Simulation summary

crystal; space group; system; theory; remark; result
NbN; P6̄m2; indium incorporated on the nitrogen sublattice, rich limits from the elemental reference phases or the onset of spontaneous vacancy formation, neglecting secondary compound phases; RPBE on r2SCAN geometries; not checked against measurements; "solution energy (Nb-rich, In from bulk In) 9.66 eV; solution energy (N-rich, In from bulk In) 11.57 eV"
RuAl; Pm3̄m; yttrium incorporated on the ruthenium sublattice, rich limits from the elemental reference phases or the onset of spontaneous vacancy formation, neglecting secondary compound phases; r²SCAN; not checked against measurements; "solution energy (Ru-rich, Y from bulk Y) 1.52 eV; solution energy (Al-rich, Y from bulk Y) 0.10 eV"
TaC; Fm3̄m; interstitial cadmium; r²SCAN; "not checked against measurements; it pushes an atom of C off its site"; solution energy (against bulk Cd) 12.15 eV
HfC; Fm-3m; Re on Hf's site, rich limits set by the pure elements or spontaneous vacancies, ignoring other compounds; optB86b-vdW on r2SCAN geometries; not checked against measurements; "solution energy (Hf-rich, Re from bulk Re) 2.45 eV; solution energy (C-rich, Re from bulk Re) 1.03 eV"
TaN; P6̄2m; indium incorporated on the tantalum sublattice, most favorable crystallographically distinct site; RPBE on r2SCAN geometries; "not checked against measurements; may not be converged with the cell's size"; solution energy (against bulk In and bulk Ta) 3.96 eV
TiN; Fm3̄m; iridium incorporated on the nitrogen sublattice, rich limits from the elemental reference phases or the onset of spontaneous vacancy formation, neglecting secondary compound phases; RPBE on r2SCAN geometries; not checked against measurements; "solution energy (Ti-rich, Ir from bulk Ir) 4.79 eV; solution energy (N-rich, Ir from bulk Ir) 6.55 eV"
Ir atom dissolved interstitially in amorphous La₂O₃; -; in charge state +1, EF = (E_VBM + E_CBM)/2, averaged over the most favourable site per cell; HSE06 on r2SCAN geometries; "not checked against measurements; a learned potential made the glass; the glass settled further in some cells"; solution energy (against a free Ir atom) -5.26 eV
TiAl₃; I4/mmm; rhenium incorporated on the titanium sublattice; r²SCAN; not checked against measurements; solution energy (against bulk Re and bulk Ti) 0.46 eV
TaB₂; P6/mmm; interstitial indium; RPBE on r2SCAN geometries; "not checked against measurements; it pushes an atom of B off its site"; solution energy (against bulk In) 12.27 eV
HfN; Fm3̄m; tin incorporated on the hafnium sublattice; RPBE on r2SCAN geometries; not checked against measurements; solution energy (against bulk Sn and bulk Hf) 6.10 eV
Ta₂C; P3̄m1; tin incorporated on the tantalum sublattice; optB86b-vdW on r2SCAN geometries; not checked against measurements; solution energy (against bulk Sn and bulk Ta) 3.31 eV
Ti atom dissolved interstitially in amorphous SiO₂; -; charge state 0, averaged over the lowest-energy site in each cell; DD-PBE0 on r2SCAN geometries; "not checked against measurements; a learned potential made the glass; this method may prefer other sites"; solution energy (against a free Ti atom) -2.51 eV
Ni3Al; Pm-3m; interstitial He, most stable site, He next to 6 Ni, He taken from He gas; PBEsol on rescaled r2SCAN geometries; "not checked against measurements; run without spin, though r2SCAN would give the crystal moments"; "solution energy (without zero-point energy) 4.08 eV; solution energy (with zero-point energy from r2SCAN) 4.14 eV"
Ni₂Si; Pnma; S bound to the Ni vacancy, vacancy-trapped S, energetically preferred among inequivalent Ni sites, 8 Ni nearest neighbours, plus one Si atom transferred from its own site to an Ni site, vacancy creation counted, S from S₂ gas, extracted Ni to the pure element; PBEsol on rescaled r2SCAN geometries; not checked against measurements; "solution energy (without zero-point energy) 2.18 eV; solution energy (with zero-point energy from r2SCAN) 2.22 eV"
NbSi₂; P6₂22; molybdenum incorporated on the niobium sublattice, rich limits from the elemental reference phases or the onset of spontaneous vacancy formation, neglecting secondary compound phases; r²SCAN; not checked against measurements; "solution energy (Nb-rich, Mo from bulk Mo) 0.42 eV; solution energy (Si-rich, Mo from bulk Mo) -1.19 eV"
Al₃Sc; Pm3̄m; cadmium incorporated on the scandium sublattice; RPBE on r2SCAN geometries; not checked against measurements; solution energy (against bulk Cd and bulk Sc) 3.14 eV
Be atom dissolved interstitially in amorphous Ta₇₅Si₂₅; -; initial guess: largest voids, structure relaxed, mean across sites; RPBE on r2SCAN geometries; "not checked against measurements; a learned potential made the glass"; solution energy (against bulk Be) 0.12 eV
one excess Sc atom in hydrogenated a-SiN at 20 at.% H; -; charge state 0, averaged over the lowest-energy site in each cell; r2SCAN+rVV10 on r2SCAN geometries; "not checked against measurements; the glass is a bond-switching model; the guest binds to a flaw of the glass in some cells"; "solution energy (against bulk Sc) -1.15 eV; solution energy (against a free Sc atom) -5.35 eV"
Ta; P4₂/mnm; interstitial boron, energetically favored site, boron surrounded by 7 Ta, supplied by B₂H₆ decomposition giving off H₂; RPBE on rescaled r2SCAN geometries; the same calculation in r2SCAN missed its lab check on heats of solution; "solution energy (without zero-point energy) -0.23 eV; solution energy (with zero-point energy from r2SCAN) -0.56 eV"
AuAl₂; Fm3̄m; lanthanum incorporated on the gold sublattice; RPBE on r2SCAN geometries; not checked against measurements; solution energy (against bulk La and bulk Au) 3.39 eV
TiAlN₂; I4₁/amd; I bound to the Ti vacancy, I next to 6 N and 3 Ti, one Al atom moved from its own site to a site of Ti, including the vacancy's formation, I taken from I2 gas, removed Ti referred to the pure element; RPBE on rescaled r2SCAN geometries; not checked against measurements; "solution energy (without zero-point energy) 11.83 eV; solution energy (with zero-point energy from r2SCAN) 11.86 eV"
an extra Ca atom in hydrogenated amorphous silicon, with 10% H; -; charge 0, mean over cells' lowest sites; r²SCAN; "not checked against measurements; a learned potential made the glass; the glass settled further in some cells"; "solution energy (against bulk Ca) -1.64 eV; solution energy (against a free Ca atom) -3.75 eV"
Mo3Al; Pm-3n; Mn on Al's site, rich limits set by the pure elements or spontaneous vacancies, ignoring other compounds; PBEsol on r2SCAN geometries; not checked against measurements; "solution energy (Mo-rich, Mn from bulk Mn) 0.51 eV; solution energy (Al-rich, Mn from bulk Mn) 1.46 eV"
Ti₂N; P4₂/mnm; zirconium incorporated on the titanium sublattice; PBEsol on r2SCAN geometries; not checked against measurements; solution energy (against bulk Zr and bulk Ti) 0.59 eV
Ti₅Si₃; P6₃/mcm; interstitial iridium; PBEsol on r2SCAN geometries; not checked against measurements; solution energy (against bulk Ir) 0.60 eV
a-GeSe₂; -; one HF molecule, most favorable site in one cell, center to nearest glass atom 3.02 Å before insertion, shortest contact after insertion 2.25 Å for H–Se; rev-vdW-DF2 on r2SCAN+rVV10 geometries; "not checked against measurements; a learned potential made the glass"; solution energy (from the free gas, negative if bound) -0.40 eV
IrSi; Pnma; iron incorporated on the iridium sublattice; RPBE on r2SCAN geometries; not checked against measurements; solution energy (against bulk Fe and bulk Ir) 0.70 eV
Sr atom dissolved interstitially in amorphous Si₂N₂O; -; in charge state +1, EF = (E_VBM + E_CBM)/2, averaged over the most favourable site per cell; PBEsol on r2SCAN geometries; "not checked against measurements; a learned potential made the glass; charge or spin leaves the guest in some cells; the guest binds to a flaw of the glass in some cells; this method may prefer other sites"; "solution energy (against bulk Sr) -1.65 eV; solution energy (against a free Sr atom) -3.46 eV"
NbB₂; P6/mmm; aluminum incorporated on the boron sublattice; PBEsol on r2SCAN geometries; not checked against measurements; solution energy (against bulk Al and bulk B) 3.83 eV
Mo₃Si; Pm3̄n; interstitial boron, lowest-energy site, α-rhombohedral B reference; PBEsol on rescaled r2SCAN geometries; not checked against measurements; solution energy (without zero-point energy) 3.40 eV
NbAl3; I4/mmm; Sn on Nb's site, rich limits set by the pure elements or spontaneous vacancies, ignoring other compounds; optB86b-vdW on r2SCAN geometries; not checked against measurements; "solution energy (Nb-rich, Sn from bulk Sn) 4.46 eV; solution energy (Al-rich, Sn from bulk Sn) 2.78 eV"
a-Sc₂O₃; -; one N2 molecule, most favorable site in one cell, center to nearest glass atom 0.87 Å before insertion, shortest contact after insertion 2.30 Å for N–Sc; r2SCAN+rVV10; "not checked against measurements; a learned potential made the glass; bonds of the glass change; for the intact gas, which may also react with the glass"; "solution energy (from the free gas, negative if bound) 1.85 eV; zero-point correction to the solution energy 0.08 eV"